When Sr2ScAuO6 (Fm-3m) is calculated with LDA, the mean electronic relative permittivity is 5.954, the long-wavelength refractive index (mean over directions) is 2.440 and the birefringence (extraordinary less ordinary index) is 0.000.
We ran AM05 on Al2O6W (P-31m) (-3.6% biaxial strain in the (0001) plane) and found that its mean electronic relative permittivity is 5.267, its long-wavelength refractive index (mean over directions) is 2.295 and its birefringence (extraordinary less ordinary index) is 0.257.
When MgSe3Zn2 (Cmc21) is calculated with HLE16, the mean electronic relative permittivity is 4.540 and the long-wavelength refractive index (mean over directions) is 2.131.
We ran PBEsol on AgO3SVZn (P1) and found that its mean electronic relative permittivity is 5.461 and its long-wavelength refractive index (mean over directions) is 2.337.
When AlGa3In2N6 (P1) is calculated with r2SCAN+D3(BJ), the mean electronic relative permittivity is 5.939 and the long-wavelength refractive index (mean over directions) is 2.437.
When GeLiNO (Pmmn) is calculated with r2SCAN+D3(BJ), the mean electronic relative permittivity is 4.731 and the long-wavelength refractive index (mean over directions) is 2.175.
We ran r2SCAN on CsF5K3Rb (Cm) and found that its mean electronic relative permittivity is 2.050 and its long-wavelength refractive index (mean over directions) is 1.432.
When AgAuCa2Te6Y2 (Amm2) is calculated with r2SCAN (remark: doubtful), the mean electronic relative permittivity is 8.965 and the long-wavelength refractive index (mean over directions) is 2.994.
When CaMg2S3 (C2/m) is calculated with PBEsol, the mean electronic relative permittivity is 5.495 and the long-wavelength refractive index (mean over directions) is 2.344.
We ran LDA on BrCsI3PbRb (Imm2) (remark: doubtful) and found that its mean electronic relative permittivity is 4.383 and its long-wavelength refractive index (mean over directions) is 2.094.
When Ag6F8Sr (R-3) (+1.5% uniaxial strain along [1-100]) is calculated with PBEsol (remark: doubtful), the mean electronic relative permittivity is 4.156 and the long-wavelength refractive index (mean over directions) is 2.039.
We ran r2SCAN+D3(BJ) on Ba2O5W (Pnma) and found that its mean electronic relative permittivity is 4.221 and its long-wavelength refractive index (mean over directions) is 2.054.
We ran GAM on Ga2Te3 (I41md) (remark: doubtful) and found that its mean electronic relative permittivity is 7.485 and its long-wavelength refractive index (mean over directions) is 2.736.
We ran PBEsol on GePbSi3C4Sn (P1) (remark: doubtful) and found that its mean electronic relative permittivity is 12.58 and its long-wavelength refractive index (mean over directions) is 3.547.
We ran r2SCAN on Br3CaLi (R3c) and found that its mean electronic relative permittivity is 3.083, its long-wavelength refractive index (mean over directions) is 1.756 and its birefringence (extraordinary less ordinary index) is -0.001.
We ran PBEsol on K2CaZn2Te4 (C2/m) (remark: doubtful) and found that its mean electronic relative permittivity is 6.314 and its long-wavelength refractive index (mean over directions) is 2.513.
When BaSrMgAs2 (Cmc21) (at 0.5 GPa) is calculated with PBEsol (remark: doubtful), the mean electronic relative permittivity is 9.321 and the long-wavelength refractive index (mean over directions) is 3.053.
We ran r2SCAN+D3(BJ)-ATM on NbO4Sb (I41/a) and found that its mean electronic relative permittivity is 7.223, its long-wavelength refractive index (mean over directions) is 2.688 and its birefringence (extraordinary less ordinary index) is -0.258. In experiments on NbO4Sb (stibiocolumbite, Pna21), the refractive index is 2.419 (at 589 nm, middle principal value, natural mineral, may contain Ta).
When PbSe2Te2Zn3 (Cm) is calculated with PBEsol, the mean electronic relative permittivity is 10.17 and the long-wavelength refractive index (mean over directions) is 3.189.
When AlN3Y2 (Immm) is calculated with r2SCAN, the mean electronic relative permittivity is 7.705 and the long-wavelength refractive index (mean over directions) is 2.776.
We ran SOGGA11 on O9Sr3W2 (R-3m) and found that its mean electronic relative permittivity is 4.514, its long-wavelength refractive index (mean over directions) is 2.125 and its birefringence (extraordinary less ordinary index) is -0.119.
We ran r2SCAN on Ba2CaNb2O9Sr (P-3m1) and found that its mean electronic relative permittivity is 4.161, its long-wavelength refractive index (mean over directions) is 2.040 and its birefringence (extraordinary less ordinary index) is -0.089.
When Mg3N4SnSr (Cm) is calculated with PBEsol (remark: doubtful), the mean electronic relative permittivity is 6.540 and the long-wavelength refractive index (mean over directions) is 2.557.
We ran PBEsol on CaO3SSr3 (Amm2) and found that its mean electronic relative permittivity is 4.330 and its long-wavelength refractive index (mean over directions) is 2.081.